First-principles data

Task: estimate the PBE+D3(BJ) result for Janus SnSSe (P3m1) (remark: without LO-TO splitting).
Answer: top zone-centre optical mode 306 cm⁻¹

Q: What does PET-OMat-S (machine-learned potential) give for TiMoC (P3m1)?
A: The Hill shear modulus is 87.65 GPa, the VRH-averaged elastic modulus E is 230.8 GPa, the C11 is 396.4 GPa, the C12 is 121.5 GPa, the C13 is 121.9 GPa and the C33 is 368.2 GPa.